DFT results

According to DFT-r2SCAN, a La dopant on an In site in zinc blende indium monophosphide (uncharged) has a La off-centering distance d_off of 0.00 Å.
At the DFT-r2SCAN level, La on Zn's site in wurtzite ZnO [P63mc] (charge +1) shows a La off-centering distance d_off of 0.05 Å.